Task: estimate the G0W0@ωB97X-D3(BJ)//ωB97X-D3(BJ) result for gaseous SnEt4 (name: tetraethyltin) (remark: not checked against measurements).
Answer: EB of occupied level 8 (numbered from the HOMO, degenerate levels grouped) 14.7 eV, EB of occupied level 9 (numbered from the HOMO, degenerate levels grouped) 15.3 eV, EB of occupied level 10 (numbered from the HOMO, degenerate levels grouped) 15.5 eV, EB of occupied level 11 (numbered from the HOMO, degenerate levels grouped) 19.9 eV, EB of occupied level 12 (numbered from the HOMO, degenerate levels grouped) 20.2 eV and EB of occupied level 13 (numbered from the HOMO, degenerate levels grouped) 23.8 eV

Q: What does binary-encounter-Bethe (BEB) theory on Hartree-Fock orbitals with an ωB97M-V threshold give for gaseous SiMe(NC4H8) (name: methyl(pyrrolidino)silicon) (remark: this method missed its lab check)?
A: The maximum total electron ionization cross section σ_max is 18.3 Å².

Task: estimate the RPBE//r2SCAN+rVV10 result for the etch step (*Ge)(*GeH)2Ge• + FNO(g) → (*Ge)(*GeH)2GeF + NO(g) (the dangling bond taking F from FNO) on Ge(110) with a single hydrogen atom chemisorbed on each first-layer germanium atom (1.36 nm² cell) (remark: not checked against measurements).
Answer: net energy change from isolated reactants to isolated products -1.59 eV, reaction energy ΔEr (free reactants to adsorbed products, desorption excluded) -1.59 eV and energy required to desorb the volatile reaction product 0.00 eV

Q: What does DFT-HSE06 give for the vacancy–sulfur complex (V_{Al}–S_{N}) in AlN (aluminum nitride) (net spin 2 μB at charge 0 and 1 μB at charge -1, in a metastable form at charge -1) (remark: the carrier changes its orbital on the way; such barriers missed their lab check, and real ones can be far lower)?
A: The nonradiative hole capture barrier in the Marcus approximation, charge state -1 before capture is 0.55 eV.

Task: estimate the r2SCAN+rVV10 result for the reaction N-InMe2* + N2H4 → N-InMe(NHNH2)* + CH4 (co-reactant's ligand exchange; following N-H* + InMe3 → N-InMe2* + CH4; the grafted In is bonded to one N and two NH2 of the surface) on (0001)-oriented beta-Si3N4 with surface concentrations of 6.0 NH2/nm2 and 6.0 NH/nm2 (1.50 nm² cell).
Answer: zero-point energy correction to the transition-state energy relative to the separated reactants -0.15 eV and zero-point energy correction to the reaction energy (separated reactants to separated products) -0.07 eV

Task: estimate the rev-vdW-DF2 result for SiH3SiH2SiH2 adsorbate on CoSi2(111) (Si termination) precovered with diisopropylacetamidinate at 1.3 nm⁻² (1.49 nm² cell, iPr-amd: N,N'-diisopropylacetamidinate) (remark: this method missed its lab check on clean surfaces; a pose with a barely broken bond is lower; an adsorbed state may be short-lived; the clean surface was searched harder than the layer; the clean surface's cell may differ in width).
Answer: ΔE_ads relative to the clean surface (positive = weaker adsorption) 0.19 eV

Q: What does LAK on r2SCAN geometries give for an In atom (bonded to 6 O; 3.41 Å from the defect) at interstitial H (charge +1; as a hydroxyl; nearest metals In at 2.6 Å, In at 2.6 Å, In at 3.0 Å, In at 3.4 Å and In at 3.4 Å) in indium gallium oxide (amorphous, 1 In per 1 Ga) (remark: such values missed their lab check, which had only other elements; a learned potential made the glass)?
A: The ¹¹⁵In quadrupolar coupling constant C_Q is 236 MHz.

Task: estimate the PW6B95-D3(BJ)//ωB97X-D3(BJ) result for the gas-phase ligand exchange Ru(CH3)Cp(CO)2 + AlCl3 → Ru(CH3)Cl(CO)2 + AlCpCl2 (remark: not checked against measurements).
Answer: heat of reaction ΔH at 298 K 156.0 kJ mol⁻¹

Task: estimate the DD-PBE0 on HSE06 geometries result for a cobalt interstitial defect (Co_{i}) in zinc blende Si0.5Ge0.5 [F-43m] (an ordered alloy, charge 0, spin 3/2, about Td symmetry, nucleus: Ge with 4 Si at 2.40 to 2.43 Å and 1 Co at 2.80 Å, 2.8 Å from the atom with the most spin, mean of 6 alike) (remark: the isotropic part lacks core polarization).
Answer: ⁷³Ge isotropic HF parameter a -6.45 MHz and b(⁷³Ge) (hyperfine tensor with A∥ = a + 2b) 0.20 MHz

Task: estimate the DFT-HSE06 result for defect complex of an oxygen vacancy and an added sulfur atom near the a-Al2O3/a-In3GaZn2O8 heterointerface (0.4 Å into the amorphous Al2O3 from interface 1) (remark: one site in one model; the passivant doesn't stay bonded at the defect; its depth differs with its charge).
Answer: net magnetic moment (spin only) in charge state +5 1 μB, minimum bond length at the S atom (S–O bond), charge state +5 1.521 Å, IAO charge of the S atom, charge state +5 1.28 e and maximum Hirshfeld spin moment on a single atom (S), charge state +5 0.56 μB

Task: estimate the DFT-PBEsol result for a single Pt adatom on bare C54-TiSi2(001) (including any reaction with the surface) (remark: the same calculation in r2SCAN+rVV10 missed its lab check; it reacts with the surface, and a lower structure may well be missing; the program warned about an electronic state; the thin slab distorts; the surface is metastable, as it has a lower form).
Answer: binding energy relative to the free atom (positive = bound) 7.06 eV

Task: estimate the ωB97M-V/C-PCM//B3LYP-D4 result for the aqueous cleavage of the Al-N bond of Al(NH2)2(NH3)-NHAl(NH2)2(NH3) (a cluster model of AlN) by HCl (3 further explicit waters, etchant at 1 mol/L, its parts already together, direct path with no adduct) (remark: this method missed its lab check; the change with temperature is unreliable; the metal has fewer neighbors than in many solids, so may react far more easily than its film; the metal may hold too few waters; ωB97M-V's barriers on metals are below measured ones; forms with a further bridge, which can be much lower, were left out).
Answer: log10 of the pseudo-first-order Eyring rate constant per bond in s⁻¹ at 80 °C and 1 mol/L preassociated etchant -2.7

Q: What does HISS give for the vacancy–fluorine complex (V_{In}–F_{O}) in cubic indium oxide (on the In site with 6 O neighbours at a mean 2.19 Å, net spin 1 μB at charge -1 and 0 μB at charge -2) (remark: one charge is never the lowest (negative U); the host also self-traps holes; such values missed their lab check)?
A: The classical (Franck-Condon) emission energy for radiative hole capture at charge -2 is 0.90 eV and the vertical valence-band-to-defect transition energy, initial charge -1 is 3.53 eV.

Task: estimate the harmonic transition-state theory on optB88-vdW//rev-vdW-DF2 result for the reaction Ru(chd)(CO)* → Ru(chd)* + CO* on Ru(10-11) (chd: 1,3-cyclohexadiene) (remark: the same calculation in rev-vdW-DF2 missed its lab check on barriers; an adsorbate's ring lies on the surface, and has nearly left its metal; the barrier may be far too high, as the path may not begin at the reactant's lowest pose).
Answer: log10 of the forward rate coefficient in s⁻¹ at 200 °C 8.0, log10 of the forward rate coefficient in s⁻¹ at 300 °C 9.0, log10 of the forward rate coefficient in s⁻¹ at 400 °C 9.6 and log10 of the reverse reaction rate per site in s⁻¹ at unit coverages and 300 °C 9.0

Task: estimate the BEEF-vdW on rev-vdW-DF2 geometries result for an ordered monolayer of the phosphonic acid C18H39O3P (R-PO(OH)2 → RPO3H* + ½ H2, R = octadecyl) on bare WC(0001), ending in W (4.55 molecules per nm², 1 per cell) (remark: not checked against measurements).
Answer: ΔE_rxn per molecule (vs uncoated surface + gas, negative if favourable) -3.47 eV and substrate work function before coating 5.09 eV

Q: What does HSE06 (partly with r2SCAN force constants) + T-matrix give for iron at the boron position (Fe_{B}) in c-boron nitride (neutral, 5 unpaired electrons) (remark: not checked against measurements; leaves out scattering by the defect's spin or reorientation)?
A: The lowest resonance frequency in phonon scattering from the phase shifts, including broad resonances is 7.3 THz.

Task: estimate the DFT-PBEsol result for a free-standing (111) slab, 0.41 nm thick, of CoAl (cobalt aluminide) [Pm-3m] (5 atomic layers, both faces Al-terminated, 300 K, current along [10-1]) (remark: not checked against measurements).
Answer: CRTA conductivity divided by the bulk value at identical τ 1.07

Q: What does DFT-r2SCAN give for an O atom (bonded to 2 In and 1 Ga; 2.89 Å from the defect) at an O vacancy holding one H (charge +1; as H on metal; the missing O was bonded to 2 In and 2 Zn; nearest metals Zn at 1.9 Å, In at 2.0 Å, Zn at 2.3 Å, In at 2.4 Å and Ga at 3.4 Å) in melt-quenched amorphous InGaZnO4 (quench rate 3 K/ps) (remark: such values missed their lab check; a learned potential made the glass)?
A: The nuclear quadrupole coupling constant C_Q of ¹⁷O is 3.26 MHz and the quadrupole asymmetry parameter η is 0.35.

Task: estimate the DD-r2SCAN result for As on O's site in monoclinic ZrO2 [P21/c] (on the O site with 3 Zr neighbours at a mean 2.09 Å, net spin 1 μB at charge +6 and 0 μB at charge +5, in a metastable form at charge +5) (remark: it has rearranged away from the named sites; one charge is never the lowest (negative U); an unsure charge correction; such values missed their lab check).
Answer: E_rel (q = +6, from the q = +5 geometry) 1.35 eV, Huang-Rhys parameter for charge state +6, from the relaxed geometry of charge state +5 42, effective harmonic phonon energy of the q = +6 potential energy curve in the +6/+5 configuration coordinate diagram 28 meV, E_rel (q = +5, from the q = +6 geometry) 1.63 eV, Huang-Rhys parameter for charge state +5, from the relaxed geometry of charge state +6 49 and effective harmonic phonon energy of the q = +5 potential energy curve in the +6/+5 configuration coordinate diagram 30 meV

Task: estimate the RPBE result for a regular Al-O bond near the interface of SiO2 on the polar faces of Al0.25Ga0.75N (0.1 Å into the amorphous SiO2 from interface 1, the metal face, (0001), of Al0.25Ga0.75N against SiO2, total charge 0, reaction: Al-O + H2O → Al-OH + H-O) (remark: one path at one site in one model; may include a change elsewhere in the stack; not checked against measurements).
Answer: activation energy of the forward reaction 2.28 eV, reverse barrier 0.17 eV and energy change of the reaction (products minus reactants) 2.11 eV

Task: estimate the PBEsol on r2SCAN geometries result for Mn migration by the interstitial mechanism in IrSi [Pnma] (axes b < a < c).
Answer: local magnetic moment on Mn in the most stable configuration 1.39 μB

Task: estimate the DFT-r2SCAN result for defect complex of an oxygen vacancy and an added hydrogen atom near the a-HfO2/a-SiO2 heterointerface (0.8 Å into the amorphous SiO2 from interface 1) (remark: one site in one model; a metastable level in HSE06; includes a wider rearrangement of the stack; the same calculation in HSE06 missed its lab check).
Answer: thermodynamic charge-state transition energy (0/-1) measured from the valence band top of amorphous HfO2 1.99 eV

Task: estimate the r2SCAN+rVV10 result for the reaction Si-O + HBr → Si-Br + H-O of one molecule with one Si-O bond in amorphous Si42C10O64 cell representing H-free SiOC with 9 at.% C (at one 1.65 Å bond picked for a low transition state, with the attacked Si bonded to 3 O and 1 C, and the leaving O to 2 Si at an angle of 92° to the bond) (remark: not checked against measurements; the glass is a bond-switching model).
Answer: initial-state energy (molecule next to the bond) referenced to the free gas and the bare glass -0.54 eV

Task: estimate the harmonic transition-state theory on optB88-vdW//rev-vdW-DF2 result for the reaction Rh(cod)(Cp)* + O* → Rh(cyclo[CCHCHCHCH])(cod)* + OH* on Rh(100) (cod: 1,5-cyclooctadiene) (remark: the same calculation in rev-vdW-DF2 missed its lab check on barriers).
Answer: base-10 logarithm of the per-site forward rate constant in s⁻¹ at 200 °C and unit coverages 4.3, base-10 logarithm of the per-site forward rate constant in s⁻¹ at 300 °C and unit coverages 5.7 and base-10 logarithm of the per-site forward rate constant in s⁻¹ at 400 °C and unit coverages 6.7

Task: estimate the transition-state theory on r2SCAN+rVV10 result for a single In adatom on clean ZrN(100) (remark: this method missed its lab check on barriers; the program warned about an electronic state).
Answer: single-path hopping rate in the most favourable direction at 25 °C 14 s⁻¹, single-path hopping rate in the most favourable direction at 100 °C 2500 s⁻¹, single-path hopping rate in the most favourable direction at 250 °C 920000 s⁻¹ and single-path hopping rate in the most favourable direction at 400 °C 2.4e+07 s⁻¹

Q: What does PBE0-D3(BJ)/SMD//B3LYP-D4 with no outer waters give for the aqueous conversion of [Ge(C2H5NO2)(OH)(H2O)]⁺ (trigonal pyramidal, singlet, ligand bound by 1 carboxyl O, protonated at amine N) to [Ge(C2H4NO2)(H2O)2]⁺ (seesaw, singlet, ligand bound by 1 amine N and 1 carboxyl O) (balanced by liquid water; ligand, in any protonation state: glycinate) (remark: not checked against measurements)?
A: The ΔG°(25 °C) is 7.0 kJ mol⁻¹.

Task: estimate the harmonic transition-state theory on rev-vdW-DF2 result for the step Si2H6* → SiH3SiH2* + H* on hfac-precovered Ir(211) (1.6 hfac/nm²) (1.82 nm² cell, hfac: hexafluoroacetylacetonate) (remark: this method missed its lab check on clean surfaces' barriers; any barrier to entering the layer is left out).
Answer: common logarithm of the reaction probability per surface collision from the gas phase at 300 °C, layer blocking not included -2.7

Q: What does DFT-r2SCAN give for an O atom (bonded to 2 In and 2 Zn; 2.97 Å from the defect) at an O vacancy (charge 0; the missing O was bonded to 2 In and 2 Zn; nearest metals Zn at 1.7 Å, In at 2.1 Å, In at 2.1 Å, Zn at 2.7 Å and Zn at 3.3 Å) in amorphous In-Zn oxide (In:Zn = 1:2) (remark: not checked against measurements; a learned potential made the glass; it may ionize in a larger cell; with the core hole its sign may differ)?
A: The O 1s BE shift (initial state only) vs. mean O BE of the defect-free film is 0.26 eV and the ΔEB(O 1s, initial state) with respect to the same site in the defect-free cell is 0.04 eV.

Q: What does r2SCAN with semicore states give for a Ga atom (bonded to 5 O at 1.88 to 2.11 Å) in non-crystalline In–Ga–Zn oxide with [In]:[Ga]:[Zn] = 1:4:1 (defect-free, quenched sample 7) (remark: such values missed their lab check; a learned potential made the glass)?
A: The ⁷¹Ga quadrupolar coupling constant C_Q is -8.4 MHz.

Q: What does HSE06 on r2SCAN geometries give for a Zn atom (neighbours O at 1.90, 1.91 and 1.94 Å; nearest metal Ga at 3.04 Å; 4.52 Å from the defect) at an O vacancy with one H 2.9 Å away (charge 0; as H on metal; the missing O was bonded to 3 Ga; the metals nearest to the vacant site are Ga at 1.7 Å, Ga at 1.8 Å, Ga at 2.2 Å, Ga at 3.4 Å and Ga at 3.4 Å) in gallium zinc oxide (amorphous, 5 Ga per 1 Zn) (remark: not checked against measurements; a learned potential made the glass; the isotropic part lacks core polarization; this form is never the stable one in HSE06)?
A: The isotropic part of the ⁶⁷Zn hyperfine interaction is 12.9 MHz, the smallest-magnitude principal component of the zinc-67 hyperfine interaction is 11.8 MHz, the ⁶⁷Zn hyperfine principal value (intermediate in magnitude) is 12.7 MHz and the ⁶⁷Zn hyperfine coupling Azz (largest-magnitude principal value) is 14.2 MHz.

Task: estimate the rev-vdW-DF2 result for the dissociation of adsorbed SiCl4 into adsorbed SiCl3 and Cl on Ni/Si-terminated NiSi(111) with 7.8 preadsorbed Ni atoms per nm² (1.16 nm² cell) (remark: DFT didn't follow the whole path).
Answer: Si-Cl separation at the saddle point for the dissociating bond 2.10 Å, rigid-slab imaginary frequency at the first-order saddle point, given as a positive number 89 cm^-1, net atomic Bader charges summed over the adsorbate in the transition state -0.12 e and ΔE_ZPE‡ for the forward reaction -0.01 eV

Task: estimate the B3LYP-D4/C-PCM result for Si–Br bond cleavage by F⁻ in Si(SiH3)3–Br (a cluster model of halogen-etched silicon) in aqueous solution (2 further explicit waters, etchant at 1 mol/L, associative path) (remark: this method missed its lab check; rough, as its top isn't a saddle).
Answer: free-energy increase ΔG at 25 °C between the two states identified by ωB97M-V as setting the barrier 37.5 kJ mol⁻¹